compound; space group; system; method; remark; result
ZnTiO3; Pna21; -; r²SCAN; doubtful; reciprocal of the direction-averaged inverse hole effective mass 3.469 m₀
sodium yttrium tetrafluoride (NaYF₄); -; slab model of the (112̄0) surface, approx. thickness: 8 Å, orientation: {110} (parent cubic basis), substitution: Sc for outermost Y; LDA; -; computed energy band gap 6.44 eV
hafnium zirconate (HfZrO₄); P2₁/m, No. 11; (010) face, 5.4 Å thin film; LDA; doubtful: it includes the strain energy of another functional's geometry; specific surface energy 2.09 J/m²
O1-cobalt(IV) oxide; P3̄m1, No. 164; -; vdW-DF-cx; -; net magnetization 0.17 μB/atom
MoSSe; Cm, No. 8; substitutional Bi impurity at the Mo site (next to 2 S and 4 Se), substituted fraction x = 1/8; AM05; doubtful; "total spin magnetic moment of the cell 0.000 Bohr magnetons; largest local spin magnetic moment μ_spin 0.000 Bohr magnetons"
Li₂AlInTe₄; I4̄, No. 82; -; GGA-PBEsol; -; electron effective mass 0.49 m₀
InBiSb₄Se₆Te₃; -; ultrathin sheet; HSE; -; computed energy band gap 1.10 eV
CuCrS2; R3m; Sn substituting for Cr, 1 in 7; GGA-PBEsol; -; "total spin magnetic moment of the cell 17 Bohr magnetons; largest local spin magnetic moment μ_spin 2.509 Bohr magnetons"